* intermetallic MoAl₁₂ in Im-3, Ni replacing Al, x_Ni = 2.08%: r2SCAN meta-GGA lattice constant a 7.515 Å, mean distance from the doped site to its 11 nearest neighbours 2.729 Å, change in volume per atom -0.822 %
* intermetallic SrLa₂Sn₂(100) in P4/mbm, slab thickness = 9.0 Å: r2SCAN meta-GGA mean distance to the nearest neighbour 3.119 Å, distance between the film's outermost nuclei 7.177 Å, shortest distance between two atoms 2.910 Å
* K₂N₂Cl in C2/m: PET-MAD-S 1.6 (machine-learned potential) shear modulus (Hill average) 10.62 GPa, Young's modulus (Hill average) 26.75 GPa, Poisson's ratio (Hill average) 0.260, longitudinal speed of sound in a polycrystal 4.058 km/s, transverse speed of sound in a polycrystal 2.312 km/s, elastic Debye temperature 266.4 K
* strontium calcium antimonide (SrCaSb) in I4/mmm, (100)-oriented surface, slab thickness = 4.8 Å: r2SCAN meta-GGA calculated smallest direct gap 0.578 eV
* intermetallic CaNbRh₂(110) in P4/mmm, slab thickness = 8.9 Å: rVV10 surface energy 1.46 J/m²
* intermetallic PtAu₃, (110) thin film, roughly 8 Å in thickness, a {100} face of the cubic parent, outermost gold substituted with copper: r2SCAN meta-GGA density of states within about 0.2 eV of the Fermi level 0.439 states/eV per atom
* In6GaNAs6 in Cm: r2SCAN meta-GGA lattice constant a 7.229 Å, lattice constant b 4.174 Å, lattice constant c 23.99 Å
* intermetallic Sr₄GaBi in C2/c, Ge replacing Bi, 1-in-4 replacement: HSE06 hybrid DFT density of states within about 0.4 eV of the Fermi level 0.528 states/eV per atom
* intermetallic Sr₂Mg₃Ag₂ in C2/m, Au replacing Mg (next to 4 Ag and 2 Mg), 1-in-12 replacement: r2SCAN meta-GGA density of states within about 0.4 eV of the Fermi level 0.500 states/eV per atom
* intermetallic TaRuCu₂ in I4/mmm: HSE06 hybrid DFT calculated band gap 0.00 eV
* Al₂BP₂As in I-4m2: PET-OMAD-S+D3(BJ) (machine-learned potential) bulk modulus 100 GPa
* yttrium manganese germanide (YMnGe), (001) thin film, ~14 Å thick, indexed on the ordered crystal's axes, outermost Y replaced by La: HSE06 hybrid DFT (remark: doubtful) work function 2.78 eV
* tantalum titanium tin selenide (TaTi₂SnSe₈) in P3m1, neutral missing Se atom (site 5 of 8), 36-atom host supercell, chemical potentials taken from the elemental phases: rVV10 defect formation energy 2.45 eV
* AgZnGaSe3 in Cm, (010) surface, 6.0 Å film: DFT (PBEsol) surface energy 0.35 J/m²
* intermetallic Zr₂Co₃Al in P6₃/mmc, Pt replacing Co, x_Pt = 5.56%: HISS (remark: doubtful: the average over energy may be far from the value at the Fermi level itself, and can even change the other way) density of states within about 0.4 eV of the Fermi level 0.445 states/eV per atom
* ordered InGaS₁.₅Se₁.₅(100) in C2, slab thickness = 19.0 Å: DFT (PBEsol) mean distance to the nearest neighbour 2.462 Å, distance between the film's outermost nuclei 17.50 Å, shortest distance between two atoms 2.310 Å